Calculated properties

Within PBEsol, Fr2Na3I2Cl3 (No. 8) is found to have an average distance from I to its 2 nearest neighbors of 3.066 Å and an average distance from Cl to its 2 nearest neighbors of 2.754 Å. Within r2SCAN+D3(BJ), Sc4O4I3Br (Cm) is found to have an average distance from I to its 2 nearest neighbors of 3.114 Å and an average distance from Br to its 2 nearest neighbors of 2.686 Å. Within PBEsol, CdI2Cl (No. 5) is found to have an average distance from I to its 2 nearest neighbors of 2.742 Å and an average distance from Cl to its 2 nearest neighbors of 2.566 Å. Fr3AtI2Br3Cl3 (No. 8) was studied in r2SCAN, where its average distance from I to its 2 nearest neighbors equals 2.642 Å and its average distance from At to its 2 nearest neighbors equals 2.708 Å.